Task: estimate the LAK on r2SCAN geometries result for an O atom (bonded to 2 In and 2 Zn; 3.88 Å from the defect) at an O vacancy holding two H (charge +2; as one H on metal and a hydroxyl; the missing O was bonded to 1 Ga and 3 Zn; nearest metals Zn at 1.8 Å, Zn at 1.9 Å, Zn at 2.7 Å, Ga at 3.1 Å and In at 3.4 Å) in amorphous InGaZnO4 (remark: such values missed their lab check; a learned potential made the glass).
Answer: C_Q(¹⁷O) -1.56 MHz